amorphous indium gallium oxide with an atomic In:Ga ratio of 3:1, In atom (with a share of the trapped electrons; neighbours O at 2.10, 2.25, 2.26 and 2.44 Å; nearest metal In at 3.04 Å; 1.68 Å from the defect) at an O vacancy (charge 0; the missing O was bonded to 4 In; nearest metals In at 1.7 Å, In at 2.3 Å, In at 2.6 Å, In at 2.7 Å and Ga at 2.9 Å) by HSE06 on r2SCAN geometries (remark: such values missed their lab check, which had only other elements; a learned potential made the glass; it may ionize in a larger cell; the sign means little, as η is near 1) -> quadrupole coupling C_Q of ¹¹⁵In 229 MHz, field-gradient asymmetry η 0.86